Relaxed structures from a DFT study of interstitial O near the interface of SiO2 on the polar faces of 4H-SiC

They can include metastable forms and reference structures, such as a clean host or a free molecule. Learned potentials proposed many of the starting structures, and made any amorphous part.

A periodic cell (C91H8O64Si120, charge -2), relaxed in r2SCAN:
283
Lattice="11.0972 0 0 -0.4268 11.089 0 -0.8096 0.6209 25.9901" pbc="T T T"
C 4.05 4.629 0.497
C 4.928 1.629 0.639
C 3.153 7.615 0.61
C 10.843 0.104 0.746
C 7.955 1.034 0.73
C 1.879 2.375 0.75
C 0.96 5.293 0.718
C 6.144 6.856 0.69
C 8.263 9.018 0.692
C 10.007 3.04 0.781
C 7.025 3.883 0.769
C 9.177 6.062 0.799
C 0.174 8.284 0.793
C 5.295 9.809 0.772
C 2.314 10.553 0.751
Si 3.62 2.892 1.217
Si 2.743 5.847 1.154
Si 6.589 2.167 1.336
Si 5.726 5.124 1.276
Si 7.842 7.315 1.333
Si 4.86 8.077 1.309
Si 1.888 8.811 1.325
Si 7.026 10.312 1.252
Si 4.027 11.037 1.347
Si 1.45 0.651 1.359
Si 0.597 3.571 1.369
Si 8.734 4.31 1.371
Si -0.234 6.58 1.42
Si 9.972 9.495 1.355
Si 9.631 1.354 1.48
C 2.743 5.837 3.119
C 1.462 0.662 3.249
C 6.589 2.146 3.228
C 3.614 2.892 3.154
C 5.721 5.105 3.185
C 7.868 7.312 3.223
C 4.869 8.066 3.204
C 1.898 8.799 3.222
C 9.993 9.515 3.247
C 7.027 10.306 3.182
C 4.03 11.031 3.233
C 9.596 1.381 3.322
C 0.613 3.602 3.255
C 8.73 4.352 3.251
C -0.227 6.566 3.28
Si 3.178 1.173 3.845
Si 5.303 3.381 3.832
Si 2.335 4.12 3.811
Si 7.432 5.589 3.842
Si 4.442 6.336 3.812
Si 1.491 7.067 3.841
Si 6.584 8.565 3.823
Si 6.166 0.423 3.851
Si 0.205 1.888 3.91
Si 8.294 2.627 3.878
Si 10.44 4.838 3.88
Si 9.575 7.799 3.875
Si 3.6 9.301 3.853
Si 0.612 10.02 3.867
Si 8.72 10.744 3.887
C 6.166 0.413 5.747
C 5.309 3.377 5.737
C 2.339 4.121 5.728
C 7.437 5.591 5.738
C 4.449 6.339 5.721
C 1.489 7.069 5.741
C 6.585 8.561 5.728
C 3.18 1.168 5.753
C 0.197 1.892 5.788
C 8.293 2.628 5.762
C 10.439 4.845 5.762
C 9.58 7.803 5.762
C 3.603 9.3 5.753
C 0.617 10.025 5.767
C 8.719 10.75 5.772
Si 1.478 0.664 6.399
Si 9.575 1.391 6.382
Si 6.582 2.134 6.374
Si 3.609 2.889 6.383
Si 0.635 3.624 6.377
Si 8.724 4.357 6.368
Si 5.725 5.107 6.357
Si 2.759 5.841 6.378
Si -0.221 6.575 6.367
Si 7.86 7.323 6.358
Si 4.88 8.063 6.367
Si 1.903 8.794 6.385
Si 10.006 9.527 6.394
Si 7.011 10.273 6.392
Si 4.033 11.022 6.387
C 8.728 4.356 8.245
C 5.724 5.111 8.241
C -0.215 6.581 8.243
C 7.859 7.331 8.235
C 1.477 0.669 8.289
C 9.574 1.39 8.254
C 6.579 2.126 8.258
C 3.612 2.885 8.282
C 0.641 3.627 8.255
C 2.757 5.841 8.277
C 4.884 8.063 8.263
C 1.905 8.796 8.276
C 10.009 9.534 8.279
C 7.011 10.278 8.284
C 4.033 11.02 8.284
Si 6.99 3.857 8.842
Si 9.16 6.113 8.831
Si 7.872 0.917 8.921
Si 4.88 1.651 8.945
Si 1.908 2.401 8.927
Si 10.036 3.105 8.854
Si 4.031 4.608 8.922
Si 1.051 5.346 8.914
Si 6.161 6.831 8.894
Si 3.187 7.566 8.923
Si 0.197 8.3 8.906
Si 8.294 9.045 8.908
Si 5.306 9.783 8.928
Si 2.331 10.522 8.921
Si -0.666 11.266 8.911
C 10.049 3.095 10.713
C 6.983 3.849 10.69
C 9.161 6.12 10.677
C 7.877 0.923 10.828
C 1.906 2.411 10.829
C 4.037 4.611 10.826
C 1.051 5.344 10.82
C 6.164 6.832 10.788
C 3.193 7.569 10.827
C 0.195 8.296 10.793
C 8.294 9.046 10.8
C 5.309 9.784 10.83
C 2.328 10.524 10.806
C -0.669 11.275 10.798
C 4.879 1.651 10.872
Si 8.731 4.355 11.115
Si 1.472 0.676 11.417
Si 5.77 5.094 11.402
Si -0.258 6.562 11.41
Si 7.88 7.3 11.403
Si 1.897 8.801 11.437
Si 10.014 9.544 11.408
Si 9.586 1.425 11.469
Si 6.605 2.164 11.465
Si 3.599 2.903 11.513
Si 0.602 3.623 11.467
Si 2.764 5.846 11.469
Si 4.901 8.062 11.487
Si 7.019 10.28 11.459
Si 4.023 10.997 11.499
C 8.738 4.339 12.836
C 1.478 0.68 13.264
C 5.815 5.082 13.275
C -0.284 6.535 13.304
C 7.901 7.271 13.288
C 1.879 8.8 13.308
C 10.019 9.56 13.266
C 7.019 10.282 13.339
C 9.585 1.45 13.44
C 6.62 2.179 13.388
C 0.564 3.629 13.411
C 2.783 5.863 13.368
C 4.92 8.057 13.426
C 4.022 10.981 13.416
C 3.58 2.925 13.467
Si 7.637 5.441 13.816
Si 8.356 2.881 13.901
Si 10.193 4.796 13.867
Si 4.557 6.3 13.948
Si 1.42 7.077 13.917
Si 9.595 7.819 13.866
Si 0.616 10.052 13.904
Si 6.172 0.432 13.999
Si 3.164 1.148 13.975
Si 0.231 1.875 14.004
Si 5.348 3.414 13.978
Si 6.671 8.529 13.999
Si 8.729 10.768 13.957
Si 2.24 4.204 14.065
Si 3.554 9.215 14.079
C 8.719 4.411 15.164
H 1.261 7.147 15.363
O 9.547 7.941 15.479
O 0.67 10.234 15.538
O 6.068 0.471 15.604
O 2.961 1.033 15.596
O 0.455 1.68 15.649
O 5.511 3.623 15.598
O 4.798 6.152 15.565
O 7.007 8.557 15.61
O 8.74 10.5 15.567
O 1.963 4.509 15.667
O 3.317 8.943 15.684
Si 8.509 8.991 16.207
Si 1.539 0.557 16.256
H 8.698 4.457 16.25
Si 5.18 4.902 16.551
H 10.415 1.884 17.101
Si 2.383 5.149 17.124
O 2.451 6.762 17.108
Si 6.238 0.745 17.195
Si 3.066 8.279 17.191
O 7.464 1.78 17.355
O 3.853 4.546 17.392
O 6.269 5.251 17.663
O 8.83 8.986 17.723
O 1.691 0.444 17.835
O 4.894 1.483 17.759
O 4.522 8.216 17.849
O 10.04 1.579 17.933
O 6.065 10.39 17.86
O 2.021 9.123 18.085
O 1.493 4.575 18.339
Si 8.632 2.182 18.421
O 8.733 3.805 18.491
O 8.808 6.517 18.585
Si 5.675 9.024 18.684
O 6.838 7.981 18.972
Si 1.42 10.353 19.003
Si 4.559 2.231 19.169
Si 8.56 8.166 19.162
O 2.992 2.616 19.321
Si 5.927 5.061 19.283
O 5.46 3.517 19.438
Si 8.719 5.17 19.413
Si 1.869 3.712 19.683
H 4.87 5.963 19.733
O 0.033 10.255 19.74
O 8.227 1.485 19.813
O 4.938 9.546 20.025
O 9.971 8.047 20.063
O 0.521 3.015 20.237
O 7.262 5.187 20.168
O 8.314 9.571 20.157
O 2.562 10.65 20.153
O 4.995 1.168 20.297
O 9.85 4.949 20.559
Si 9.895 9.647 20.732
Si 4.104 10.752 20.657
O 2.413 4.699 20.887
Si 8.766 1.181 21.314
Si -0.559 3.68 21.275
O 9.482 11.183 21.518
O 9.438 2.627 21.759
O 1.068 6.791 21.759
O 7.389 0.966 22.238
Si 1.611 5.325 22.159
O -0.396 9.13 22.168
O 4.532 10.693 22.232
O 0.37 4.307 22.493
Si 0.108 7.725 22.68
Si 5.659 11.543 23.04
O 9.95 6.778 23.178
O 2.512 5.54 23.51
O 5.245 1.578 23.843
O 1.071 7.949 24.032
O 8.8 4.473 24.125
O 4.084 3.7 24.221
O 9.771 2.037 24.319
O 5.077 5.975 24.316
O 3.9 8.148 24.262
O 6.657 8.238 24.28
O 2.408 10.112 24.344
O 6.154 10.659 24.309
O 0.005 11.233 24.346
O 2.626 1.577 24.367
Si 9.594 5.884 24.444
O 8.706 10.358 24.351
Si 3.657 5.18 24.583
Si 4.082 2.198 24.731
Si 2.392 8.541 24.725
Si 5.298 7.507 24.803
Si 7.303 9.668 24.815
Si 9.629 11.617 24.848
Si 1.504 11.309 24.888
Si 8.794 3.119 25.032
O 7.444 2.137 25.328
O -0.101 5.642 25.285
O 8.569 6.787 25.349
H 0.987 3.008 25.644
H 6.244 4.49 25.664
H -0.649 8.854 25.688
H 4.454 10.444 25.668

A periodic cell (C91H8O64Si120, charge -2), relaxed in r2SCAN:
283
Lattice="11.0972 0 0 -0.4268 11.089 0 -0.8096 0.6209 25.9901" pbc="T T T"
C 4.054 4.63 0.493
C 3.181 7.628 0.64
C 7.962 1.038 0.731
C 4.927 1.631 0.656
C 0.976 5.297 0.724
C 6.156 6.857 0.694
C 8.278 9.02 0.698
C 10.852 0.102 0.765
C 1.884 2.378 0.756
C 10.015 3.042 0.786
C 7.032 3.885 0.766
C 9.197 6.062 0.782
C 0.187 8.287 0.805
C 5.306 9.814 0.785
C 2.319 10.559 0.76
Si 3.624 2.904 1.219
Si 2.76 5.847 1.155
Si 6.592 2.172 1.335
Si 5.725 5.121 1.265
Si 7.856 7.309 1.326
Si 4.882 8.081 1.327
Si 1.901 8.816 1.337
Si 7.037 10.317 1.256
Si 1.459 0.658 1.37
Si 0.606 3.576 1.373
Si 8.741 4.314 1.361
Si -0.221 6.58 1.419
Si 9.984 9.493 1.369
Si 4.034 11.042 1.356
Si 9.636 1.359 1.484
C 2.752 5.84 3.125
C 6.596 2.148 3.23
C 3.618 2.895 3.161
C 8.737 4.355 3.246
C 5.728 5.106 3.184
C 7.88 7.311 3.221
C 4.883 8.068 3.217
C 1.907 8.803 3.232
C 7.037 10.308 3.186
C 4.036 11.032 3.241
C 1.469 0.665 3.258
C 9.603 1.383 3.326
C 0.62 3.604 3.26
C -0.218 6.567 3.281
C 10.001 9.516 3.257
Si 3.186 1.176 3.849
Si 5.309 3.384 3.831
Si 2.342 4.123 3.813
Si 7.438 5.589 3.838
Si 4.45 6.335 3.813
Si 1.499 7.068 3.842
Si 6.596 8.565 3.824
Si 6.173 0.425 3.851
Si 0.211 1.892 3.912
Si 8.3 2.631 3.875
Si 10.446 4.84 3.878
Si 9.584 7.797 3.876
Si 3.609 9.303 3.859
Si 0.62 10.023 3.873
Si 8.727 10.746 3.89
C 6.172 0.413 5.749
C 5.314 3.377 5.738
C 2.344 4.122 5.731
C 7.443 5.592 5.737
C 4.456 6.34 5.724
C 1.494 7.07 5.744
C 6.593 8.561 5.73
C 3.185 1.169 5.757
C 0.201 1.893 5.791
C 8.298 2.629 5.762
C 10.443 4.846 5.762
C 9.585 7.803 5.764
C 3.609 9.3 5.757
C 0.622 10.026 5.771
C 8.725 10.751 5.775
Si 1.482 0.665 6.4
Si 9.579 1.392 6.381
Si 6.587 2.135 6.371
Si 3.614 2.89 6.381
Si 0.64 3.626 6.375
Si 8.728 4.359 6.365
Si 5.731 5.108 6.354
Si 2.764 5.841 6.377
Si -0.216 6.575 6.365
Si 7.866 7.323 6.357
Si 4.887 8.063 6.365
Si 1.908 8.795 6.385
Si 10.011 9.528 6.394
Si 7.017 10.274 6.391
Si 4.038 11.023 6.386
C 8.732 4.356 8.243
C 5.728 5.11 8.239
C -0.213 6.581 8.243
C 7.863 7.331 8.235
C 1.48 0.668 8.291
C 9.577 1.389 8.254
C 6.583 2.125 8.257
C 3.615 2.884 8.281
C 0.644 3.627 8.255
C 2.76 5.841 8.276
C 4.888 8.064 8.263
C 1.907 8.797 8.277
C 10.011 9.534 8.28
C 7.015 10.278 8.284
C 4.036 11.02 8.284
Si 6.994 3.857 8.836
Si 9.163 6.113 8.828
Si 7.875 0.916 8.918
Si 4.883 1.651 8.941
Si 1.911 2.401 8.925
Si 10.039 3.105 8.851
Si 4.034 4.607 8.916
Si 1.053 5.346 8.909
Si 6.165 6.831 8.888
Si 3.189 7.566 8.916
Si 0.198 8.3 8.904
Si 8.296 9.045 8.906
Si 5.31 9.784 8.925
Si 2.334 10.522 8.918
Si -0.664 11.265 8.911
C 10.048 3.092 10.71
C 6.985 3.847 10.685
C 9.162 6.119 10.676
C 7.878 0.92 10.827
C 1.908 2.409 10.827
C 4.037 4.608 10.821
C 1.05 5.343 10.814
C 6.165 6.831 10.782
C 3.192 7.57 10.819
C 0.193 8.296 10.793
C 8.294 9.046 10.801
C 5.31 9.786 10.829
C 2.33 10.524 10.805
C -0.668 11.273 10.801
C 4.88 1.65 10.87
Si 8.732 4.353 11.11
Si 1.474 0.675 11.416
Si 5.771 5.092 11.39
Si -0.257 6.56 11.406
Si 7.881 7.298 11.396
Si 1.896 8.801 11.43
Si 10.012 9.543 11.409
Si 9.585 1.423 11.466
Si 6.607 2.163 11.458
Si 3.601 2.9 11.51
Si 0.601 3.621 11.458
Si 2.763 5.845 11.454
Si 4.9 8.063 11.47
Si 7.019 10.28 11.457
Si 4.022 10.999 11.497
C 8.738 4.336 12.832
C 1.477 0.677 13.262
C 5.815 5.081 13.26
C 2.781 5.861 13.347
C -0.286 6.532 13.304
C 7.899 7.269 13.288
C 1.874 8.799 13.301
C 10.014 9.557 13.275
C 7.018 10.28 13.346
C 9.582 1.447 13.439
C 6.622 2.177 13.38
C 0.561 3.624 13.392
C 4.916 8.057 13.404
C 4.019 10.981 13.42
C 3.583 2.919 13.47
Si 7.635 5.434 13.809
Si 8.358 2.877 13.899
Si 10.196 4.788 13.862
Si 4.55 6.299 13.916
Si 1.422 7.071 13.907
Si 9.594 7.813 13.861
Si 0.614 10.053 13.903
Si 6.168 0.437 13.995
Si 3.154 1.145 13.991
Si 0.227 1.876 14.004
Si 5.354 3.415 13.966
Si 2.238 4.198 14.041
Si 6.659 8.523 13.978
Si 8.728 10.771 13.962
Si 3.551 9.212 14.056
C 8.72 4.405 15.16
H 1.266 7.144 15.353
O 4.795 6.172 15.531
O 9.532 7.93 15.488
O 0.647 10.231 15.54
O 6.068 0.493 15.603
O 2.937 1.015 15.614
O 0.437 1.686 15.632
O 5.565 3.642 15.582
O 1.954 4.507 15.623
O 6.982 8.543 15.605
O 8.729 10.487 15.587
O 3.314 8.92 15.661
H 8.705 4.436 16.247
Si 8.478 8.978 16.169
Si 1.485 0.574 16.252
Si 5.177 4.922 16.51
Si 2.367 5.083 17.108
O 2.456 6.717 17.093
Si 3.06 8.222 17.139
Si 6.236 0.773 17.189
O 3.861 4.513 17.322
O 7.537 1.714 17.351
O 6.212 5.348 17.654
O 8.747 8.885 17.728
O 4.901 1.473 17.778
O 4.526 8.191 17.802
O 6.078 10.391 17.832
O 1.181 11.486 17.842
O 10.051 1.687 18.135
O 2.061 9.096 18.066
O 1.483 4.484 18.262
Si 8.572 2.194 18.51
O 8.528 3.818 18.597
Si 5.561 9.089 18.648
H -0.357 1.958 18.782
O 8.883 6.44 18.833
Si 8.362 7.956 19.007
Si 1.447 10.313 18.962
Si 4.428 2.274 19.149
O 6.752 8.097 19.085
O 2.886 2.641 19.214
Si 5.716 5.091 19.235
O 5.417 3.518 19.368
Si 8.503 5.064 19.649
H 4.601 5.958 19.6
O 0.031 9.998 19.657
Si 1.736 3.78 19.793
O 8.056 1.49 19.88
O 4.834 9.623 19.967
O 0.495 2.692 20.208
O 6.993 5.372 20.169
O 2.474 10.646 20.187
O 4.872 1.229 20.313
O 9.03 8.584 20.319
O 0.609 4.958 20.481
Si 4.026 10.817 20.675
O 9.347 4.69 20.927
Si 10.074 9.692 20.853
O 2.726 4.359 21.084
Si 8.707 1.223 21.343
Si -0.437 3.701 21.253
O 9.205 10.962 21.325
O 9.634 2.433 21.782
O 1.273 6.832 21.86
Si 1.57 5.175 21.989
O -0.222 9.044 22.106
O 4.531 10.691 22.217
O 7.38 0.96 22.3
O 0.371 4.17 22.66
Si 0.272 7.656 22.77
Si 5.634 11.525 23.078
O 10.036 6.79 23.185
O 2.458 5.462 23.498
O 5.213 1.525 23.892
O 8.805 4.478 24.133
O 1.084 7.995 24.155
O 9.775 2.029 24.348
O 4.183 3.708 24.265
O 5.05 5.997 24.3
O 3.941 8.214 24.278
O 6.692 8.216 24.293
O 8.711 10.367 24.343
O 6.147 10.614 24.312
O 0.004 11.219 24.346
O 2.604 1.613 24.389
Si 9.648 5.863 24.434
O 2.425 10.145 24.354
Si 3.62 5.174 24.522
Si 4.07 2.215 24.753
Si 5.309 7.504 24.806
Si 2.444 8.58 24.776
Si 7.318 9.653 24.828
Si 1.505 11.332 24.9
Si 9.636 11.62 24.881
Si 8.803 3.126 25.035
O 7.446 2.142 25.329
O -0.069 5.619 25.299
O 8.634 6.796 25.337
H 0.991 3.022 25.649
H 6.236 4.489 25.66
H -0.634 8.859 25.701
H 4.463 10.447 25.683

A periodic cell (C91H8O64Si120), relaxed in r2SCAN:
283
Lattice="11.0972 0 0 -0.4268 11.089 0 -0.8096 0.6209 25.9901" pbc="T T T"
C 4.063 4.633 0.507
C 4.932 1.633 0.646
C 3.168 7.62 0.623
C 7.961 1.035 0.735
C 0.973 5.297 0.725
C 6.157 6.86 0.699
C 8.276 9.022 0.702
C 10.851 0.108 0.752
C 1.888 2.378 0.754
C 10.017 3.043 0.779
C 7.034 3.885 0.774
C 9.185 6.062 0.808
C 0.183 8.285 0.799
C 5.303 9.812 0.78
C 2.319 10.555 0.754
Si 3.626 2.896 1.232
Si 2.754 5.849 1.169
Si 6.596 2.171 1.345
Si 5.74 5.126 1.293
Si 7.854 7.316 1.349
Si 4.875 8.081 1.329
Si 1.895 8.813 1.339
Si 7.033 10.316 1.268
Si 1.459 0.657 1.372
Si 0.607 3.574 1.379
Si 8.74 4.312 1.382
Si -0.225 6.581 1.431
Si 9.983 9.496 1.372
Si 4.034 11.039 1.359
Si 9.634 1.359 1.49
C 2.749 5.84 3.124
C 6.594 2.148 3.232
C 3.619 2.895 3.16
C 5.728 5.108 3.193
C 7.875 7.315 3.232
C 4.876 8.068 3.213
C 1.904 8.802 3.228
C 7.033 10.308 3.189
C 4.034 11.033 3.238
C 1.467 0.665 3.254
C 9.602 1.384 3.326
C 0.618 3.606 3.258
C 8.736 4.353 3.256
C -0.222 6.569 3.285
C 9.999 9.518 3.254
Si 5.309 3.384 3.84
Si 2.339 4.123 3.819
Si 4.447 6.338 3.821
Si 1.495 7.069 3.849
Si 6.59 8.567 3.833
Si 6.17 0.426 3.858
Si 3.183 1.175 3.853
Si 0.21 1.892 3.916
Si 8.298 2.629 3.885
Si 10.444 4.841 3.888
Si 7.438 5.59 3.852
Si 9.581 7.801 3.885
Si 3.605 9.303 3.862
Si 0.618 10.023 3.876
Si 8.725 10.747 3.895
C 5.31 3.379 5.741
C 2.341 4.124 5.732
C 7.44 5.593 5.744
C 4.451 6.341 5.727
C 1.491 7.071 5.746
C 6.587 8.563 5.734
C 6.168 0.415 5.751
C 3.182 1.171 5.756
C 0.199 1.896 5.791
C 8.295 2.63 5.767
C 10.441 4.848 5.768
C 9.582 7.805 5.768
C 3.605 9.302 5.757
C 0.62 10.028 5.772
C 8.722 10.753 5.776
Si 1.479 0.667 6.402
Si 9.577 1.394 6.385
Si 6.583 2.136 6.376
Si 3.61 2.891 6.385
Si 0.637 3.628 6.381
Si 8.725 4.36 6.372
Si 5.727 5.109 6.361
Si 2.759 5.843 6.382
Si -0.219 6.577 6.372
Si 7.862 7.325 6.363
Si 4.882 8.065 6.37
Si 1.905 8.796 6.389
Si 10.008 9.53 6.398
Si 7.013 10.276 6.394
Si 4.034 11.024 6.388
C 5.723 5.113 8.245
C -0.217 6.583 8.25
C 7.858 7.333 8.239
C 1.476 0.671 8.292
C 9.574 1.394 8.257
C 6.577 2.129 8.259
C 3.61 2.887 8.286
C 0.641 3.63 8.26
C 8.727 4.36 8.25
C 2.754 5.843 8.282
C 4.882 8.064 8.267
C 1.903 8.797 8.281
C 10.008 9.536 8.283
C 7.011 10.28 8.286
C 4.03 11.021 8.285
Si 6.989 3.86 8.841
Si 9.158 6.117 8.833
Si 7.871 0.92 8.914
Si 4.878 1.652 8.939
Si 1.905 2.403 8.927
Si 10.036 3.11 8.853
Si 4.029 4.61 8.921
Si 1.048 5.349 8.917
Si 6.16 6.833 8.893
Si 3.184 7.567 8.921
Si 0.195 8.302 8.907
Si 8.293 9.047 8.905
Si 5.304 9.784 8.921
Si 2.327 10.523 8.918
Si -0.667 11.268 8.909
C 10.046 3.103 10.714
C 6.98 3.852 10.692
C 9.156 6.125 10.684
C 7.874 0.927 10.822
C 1.9 2.412 10.833
C 4.032 4.612 10.828
C 1.043 5.348 10.831
C 6.161 6.833 10.793
C 3.186 7.569 10.829
C 0.189 8.297 10.799
C 8.291 9.047 10.801
C 5.302 9.785 10.825
C 2.32 10.525 10.808
C -0.673 11.277 10.801
C 4.874 1.651 10.869
Si 8.726 4.36 11.112
Si 1.466 0.677 11.416
Si 5.765 5.096 11.398
Si -0.266 6.567 11.415
Si 7.876 7.304 11.403
Si 1.891 8.801 11.433
Si 10.009 9.545 11.403
Si 7.013 10.283 11.435
Si 9.583 1.433 11.45
Si 6.6 2.166 11.451
Si 3.594 2.902 11.502
Si 0.598 3.626 11.467
Si 2.757 5.845 11.466
Si 4.894 8.063 11.472
Si 4.015 10.997 11.484
C 8.732 4.348 12.837
C 1.47 0.679 13.273
C 5.807 5.083 13.279
C -0.299 6.542 13.325
C 7.891 7.278 13.305
C 1.87 8.797 13.311
C 10.01 9.565 13.273
C 7.011 10.286 13.317
C 9.581 1.465 13.421
C 6.612 2.179 13.383
C 0.56 3.631 13.427
C 2.774 5.859 13.374
C 4.909 8.058 13.418
C 4.011 10.976 13.407
C 3.576 2.92 13.459
Si 7.627 5.441 13.815
Si 8.348 2.882 13.885
Si 10.186 4.796 13.872
Si 4.545 6.3 13.935
Si 1.412 7.073 13.916
Si 9.582 7.83 13.88
Si 0.611 10.05 13.901
Si 8.719 10.796 13.906
Si 6.161 0.43 13.959
Si 3.16 1.148 13.963
Si 0.221 1.876 14.003
Si 5.337 3.411 13.962
Si 6.65 8.539 13.97
Si 2.246 4.193 14.061
Si 3.546 9.211 14.061
C 8.706 4.398 15.162
H 1.256 7.14 15.363
O 9.51 8.002 15.513
O 0.675 10.217 15.55
O 8.713 10.58 15.535
O 6.053 0.434 15.574
O 2.966 1.031 15.596
O 5.48 3.613 15.595
O 4.775 6.162 15.565
O 6.964 8.612 15.604
O 0.432 1.656 15.665
O 2.024 4.453 15.688
O 3.317 8.915 15.686
Si 8.456 9.084 16.127
Si 1.546 0.551 16.233
H 8.682 4.427 16.247
Si 5.184 4.908 16.522
Si 6.184 0.714 17.142
H 10.394 1.516 17.082
Si 2.4 5.101 17.137
O 2.379 6.721 17.132
Si 3.036 8.211 17.145
O 7.484 1.63 17.378
O 3.905 4.597 17.459
O 6.338 5.248 17.592
O 4.896 1.524 17.709
O 8.691 9.179 17.694
O 1.694 0.431 17.833
O 4.489 8.083 17.841
O 10.05 1.235 17.942
O 5.921 10.357 17.857
O 2.075 9.105 18.103
O 9.3 6.057 18.187
Si 8.68 1.907 18.422
O 1.526 4.494 18.36
O 8.859 3.514 18.535
Si 5.514 9.012 18.655
O 6.795 8.08 19.014
Si 8.376 8.377 19.041
Si 1.504 10.358 18.966
Si 4.657 2.232 19.151
Si 6.054 5.028 19.207
O 9.416 7.112 19.221
Si 8.918 4.912 19.33
O 3.106 2.611 19.369
O 5.625 3.481 19.423
Si 1.945 3.667 19.706
O 0.097 10.106 19.721
O 8.272 1.238 19.839
H 5.046 5.931 19.753
O 7.468 5.244 19.962
O 4.843 9.476 20.036
O 5.111 1.116 20.224
O 2.561 10.716 20.165
O 0.631 2.899 20.288
O 8.79 9.201 20.345
O 10.018 4.872 20.499
Si 4.116 10.764 20.668
O 2.461 4.675 20.898
Si -0.97 9.912 20.922
Si -0.443 3.617 21.292
Si 8.741 1.231 21.382
O 9.531 11.258 21.595
O 9.434 2.662 21.709
O 1.072 6.727 21.755
O -0.28 9.007 22.064
Si 1.676 5.282 22.186
O 4.561 10.713 22.225
O 7.407 0.968 22.282
O 0.44 4.248 22.517
Si 0.184 7.638 22.751
Si 5.655 11.551 23.095
O 9.966 6.777 23.19
O 2.546 5.559 23.522
O 5.239 1.594 23.85
O 1.12 7.937 24.048
O 8.831 4.458 24.106
O 4.075 3.702 24.215
O 9.763 2.021 24.295
O 5.095 5.979 24.321
O 3.93 8.163 24.266
O 6.674 8.245 24.278
O 2.4 10.111 24.333
O 8.713 10.359 24.336
O 6.163 10.654 24.325
O 0.006 11.224 24.334
O 2.628 1.572 24.362
Si 9.593 5.873 24.47
Si 3.683 5.183 24.615
Si 4.072 2.209 24.754
Si 5.321 7.508 24.822
Si 2.436 8.553 24.762
Si 7.318 9.664 24.842
Si 1.506 11.31 24.903
Si 9.636 11.616 24.876
Si 8.805 3.113 25.041
O 7.455 2.13 25.326
O -0.089 5.664 25.284
O 8.556 6.77 25.349
H 0.998 3.012 25.648
H 6.255 4.494 25.669
H -0.645 8.858 25.694
H 4.459 10.443 25.678
